Simulation summary

Within HSE12, the (110) C54 titanium digermanide surface (Fddd) (6.5 Å slab) is found to have a computed band gap of 0.00 eV. Measurements on bulk TiGe2 (Fddd) find a band gap of 0 eV (metallic, no gap).
Li substituting for Zn in ZnSnSb2 (I-42d) (1 in 8) was studied in MACE-MPA-0 (machine-learned potential), where its substitutional energy equals -0.30 eV.
Within r²SCAN, hexagonal Sr$_2$NiCuP$_2$ (strontium nickel copper phosphide) (P$\bar{6}$m2) is found to have a density of states within about 0.2 eV of the Fermi energy of 0.362 states/eV per atom.
A Hg$_{Zn}$ center in tetragonal Rh-Zn compound Rh$_3$Zn (I4/mmm) (1/8 substitution) was studied in MACE-MPA-0 (machine-learned potential), where its substitutional energy equals 1.62 eV.
Within TM, tetragonal Ru$_4$PdSi$_5$ (ruthenium palladium silicide) (P4/mmm) is found to have a density of states within about 0.2 eV of the Fermi energy of 0.200 states/eV per atom.
Within PBEsol, monoclinic Y-Ni-Au compound YNiAu (P2$_1$/c) (remark: without LO-TO splitting) is found to have a top zone-centre optical mode of 267 cm-1.
Within MS1, an isolated sheet of palladium selenite is found to have an electron affinity (EA) of 4.06 eV.
Within PBEsol, Ba4O3 (R-3m) is found to have a density of states within about 0.4 eV of the Fermi energy of 0.411 states/eV per atom.
Within r2SCAN+rVV10, a Ge$_{Mo}$ center (site 2 of 2) in beta′-molybdenum trioxide (1/8 substitution) is found to have a substitutional energy of 5.87 eV.
Within PBEsol, a Cl$_{O}$ center (site 1 of 2) in tavorite-type FeSO$_4$F (C2/c) (1/16 substitution) (remark: not the ground state) is found to have a total spin moment per cell of 19 μB and a largest on-site spin moment of 3.868 μB.
The (110) surface of MoPt2Cu (P4/mmm) (3.9 Å film) was studied in HISS, where its computed band gap equals 0.00 eV.
An Ag$_{Rh}$ center in cubic Mg-Fe-Rh-Pt compound MgFeRhPt (F$\bar{4}$3m) (1/8 substitution) was studied in r²SCAN, where its density of states within about 0.4 eV of the Fermi energy equals 0.643 states/eV per atom, its spin polarization P close to the Fermi level equals -56.71 % and its largest on-site spin moment equals 3.513 μB.
Within PET-OMat-S (machine-learned potential), a neutral Ga$_{Sb}$ center in trigonal Ba$_6$GaSb$_2$ (barium gallium antimonide) (P31m) (27-atom supercell, elemental reference states) is found to have a formation energy of 1.91 eV.
Within PBEsol, tetragonal Sc-Cu compound Sc$_2$Cu$_3$ (I4/mmm) is found to have an incompressibility of 107 GPa.
monoclinic Al$_2$ScB$_3$N$_6$ (Cm) was studied in MACE-MPA-0+D3(BJ) (machine-learned potential), where its incompressibility equals 221 GPa.
Within r²SCAN, a neutral O vacancy (next to 1 Sc) in La3ScO6 (R-3) (40-atom cell) is found to have a computed largest energy gap near the Fermi level of 3.312 eV and a computed occupied-unoccupied gap of 1.012 eV.
Within r2SCAN+D3(BJ), a neutral V$_{Zn}$ center in tetragonal Zr-Pd-Zn compound ZrPd$_6$Zn (P4/mmm) (32-atom supercell) is found to have a density of states within about 0.4 eV of the Fermi energy of 0.648 states/eV per atom.
A Zn$_{Pt}$ center (site 2 of 2) in Fe3C-type Pt$_3$Si (1/24 substitution) was studied in LDA (remark: doubtful: it includes the strain energy of another functional's geometry), where its substitutional energy equals 0.32 eV.
Within r²SCAN, the (110) surface of Ba3Ga2 (C2/c) (6.1 Å film) is found to have a surface energy per unit area of 0.34 J/m².
The (110) surface of In2Se (C2/m) (7.8 Å film) was studied in PBEsol, where its density of states within about 0.2 eV of the Fermi energy equals 0.255 states/eV per atom.
Within HSE06, a Nb$_{Mo}$ center (site 3 of 5) in orthorhombic ordered W$_{0.375}$Mo$_{0.625}$ (Pmm2) (1/20 substitution) is found to have a substitutional energy of -0.43 eV.
Within PET-OMat-S (machine-learned potential), a neutral H interstitial in YIr4Ge6 (I-42m) (33-atom cell, from the pure elements) is found to have a formation energy of 0.59 eV.
A neutral V$_{Ca}$ center in tetragonal ordered CaPt$_2$Ga$_{1.5}$Al$_{0.5}$ (P$\bar{4}$m2) (30-atom supercell, elemental reference states) was studied in rev-vdW-DF2 (remark: doubtful: it includes the strain energy of another functional's geometry), where its formation energy equals 3.32 eV.
Within PBEsol, orthorhombic Ni-Ag compound Ni$_3$Ag$_5$ (Cmmm) is found to have an atomic volume of 14.3 Å^3/atom.